Simulation summary

TiN(001)/m-HfO2(010)/TiN(001) stack with 7.5 extra O atoms per nm², Ti atom (bonded to 1 O at 1.95 Å and 5 N at 2.01 to 2.33 Å; 2.4 Å from the defect's centre; in the electrode's outer plane) at an O vacancy (2.1 Å into the monoclinic HfO2(010) from the electrode's outer plane) in a stack; PBEsol ΔSCF on r2SCAN geometries (remark: atoms' shifts narrowly missed their lab check; one small model of the interface; includes a wider rearrangement of the stack); Ti 2p core-level shift relative to the same atom in the defect-free structure: -0.11 eV; Ti 2p core-level shift in the initial-state approximation, with respect to the same atom in the absence of the defect: -0.14 eV; Ti 2p ΔBE, final-state part (with defect minus without, same atom): 0.03 eV